Ga$_3$Al$_3$AsP$_2$Sb$_3$ in #157 was studied in DFT-PBE, where its volume equals 25.6 Å³ per atom.